Si4O5N2/Si(001), Si atom (bonded to 1 O at 1.61 Å, 1 H at 1.80 Å and 2 Si at 2.35 to 2.39 Å; 2.0 Å from the defect's centre; 1.0 Å into the Si from the interface) at a regular Si-Si bond with added F (charge +1; 0.9 Å into the Si from the interface) in a stack by HSE06 ΔSCF (remark: atoms' shifts narrowly missed their lab check; one small model of the interface; the frozen core made Si's shifts 12% too large in test molecules) => core-level Si 2p binding-energy shift (relative to the same atom without the defect) 1.35 eV
amorphous mixed oxide of indium, gallium and zinc in the atomic proportions 3:2:1, Ga atom (bonded to 4 O at 1.85 to 1.91 Å), quenched sample no. 6, free of defects by r²SCAN (remark: such values missed their lab check; a learned potential made the glass) => quadrupole coupling C_Q of ⁷¹Ga 18.7 MHz, field-gradient asymmetry η 0.63
am-In2O3, O atom (bonded to 3 In; 3.66 Å from the defect) at interstitial H (charge +1; as a hydroxyl; nearest metals In at 2.4 Å, In at 2.7 Å, In at 2.8 Å, In at 2.9 Å and In at 3.7 Å) by LAK on r2SCAN geometries (remark: such values missed their lab check; a learned potential made the glass) => quadrupole coupling C_Q of ¹⁷O 4.40 MHz
*Rh(CH2CHCH2)(CO)2 → *Rh(CH2CHCH)(CO)2 + *H on CH2CHCH2*-precovered Rh(211), 1.9 CH2CHCH2* nm⁻², slab area 1.07 × 10⁻¹⁴ cm² per cell by optB88-vdW//rev-vdW-DF2 (remark: the same calculation in rev-vdW-DF2 missed its lab check on clean surfaces' barriers; the layer rearranges into a higher form than its reference, and a lower one may exist) => activation barrier from the adsorbed reactant 0.39 eV
Pd atom inserted into amorphous Si3N4, charge state +2, EF at midgap, averaged over the lowest-energy site of each cell by PBEsol on r2SCAN geometries (remark: not checked against measurements; a learned potential made the glass; the guest binds to a flaw of the glass in some cells; the glass settled further in some cells) => solution energy (against bulk Pd) 3.04 eV, solution energy (against a free Pd atom) -1.40 eV
gaseous SiH3(SMe), name: (methanethiolato)silane by binary-encounter-Bethe (BEB) theory on G0W0 levels//ωB97X-D3(BJ) (remark: this method missed its lab check) => peak total electron-impact ionization cross section 11.7 Å²
alpha-GaN, Be_Ga-F_i pair, Cs-symmetric defect, net charge -1 by r²SCAN => bond length Be-F (at the defect) 1.546 Å, net spin moment 1 μB
m-HfO2(-111) fluorinated to 18.3 F per nm², ligand transfer F* + AlCl2(CH3) → Cl* + AlFCl(CH3), which hands Cl to a top Hf atom (originally bonded to 5 F and 3 O), periodic surface cell, 1.31 nm² in area by rev-vdW-DF2//r2SCAN+rVV10 (remark: r2SCAN+rVV10 missed its lab check on barriers; a higher saddle may lie on the way; a lower path may exist; a more strongly bound state lies off this path; other bonds change too; the barrier may be largely the molecule's release from another site; the starting site has a lower form; the surface is metastable, as it has a lower form) => overall barrier (largest rise from any state to a later one, desorption included) 1.56 eV
CN4Si2 (Aea2), W_Si by HSE06 (remark: a charge may not be stable; the carriers may be the host's own) => lowest stable charge -4 e
otherwise H-covered Si(110), band of the Si-H stretch of SiH3 bonded to Ge (one mode per cell) at the reacting site after the step Si2H6(g) → SiH3* + SiH3* (at two bonded surface atoms (bare Si and bare Ge)), 1.3 nm² cell by PBEsol (remark: not checked against measurements; the product may have lower forms; rough, from few k-points) => infrared intensity (per cell, summed over both in-plane directions) 120 km/mol
sublimation Pb2(hmds)2(OiPr)2(s) → Pb2(hmds)2(OiPr)2(g), molecular solid crystallizing in P-1, primitive cell containing 1 formula unit by PBE0-D4//rev-vdW-DF2 (remark: the same calculation in rev-vdW-DF2 missed its lab check on differences between like compounds) => static sublimation energy (no vibrations) 138.6 kJ/mol, sublimation enthalpy at 298 K 136.2 kJ/mol, D4 dispersion part of the static sublimation energy 160.5 kJ/mol
α-cristobalite SiO2(101) slab terminated by 2.4 Me3SiO and 2.4 OH groups per nm² of surface, O atom (in a molecule with no bond to the surface; bonded to C and Si; one of 3 alike) of intact adsorbed SiPh(OMe)3, θ = 0.61 nm⁻² by HSE06 ΔSCF on r2SCAN+rVV10 geometries (remark: its lab check passed, but had no case like this; one of several forms of this termination) => core-level O 1s binding energy (from the vacuum level of the adsorbate-free surface, calibrated to one measured line) 537.41 eV, core-level O 1s binding-energy shift (relative to the substrate's own line) 0.18 eV